Calculations on CoP2O7 (P21) with r²SCAN+U shifted to the HSE06 gap yield a refractive index in the long-wavelength limit of 2.17, an ε_inf of 4.72, an optical birefringence (λ → ∞) of 0.214, a refractive-index anisotropy at 589 nm of 0.360 and an absorption threshold for vertical transitions at α = 1 μm⁻¹ of 2.46 eV.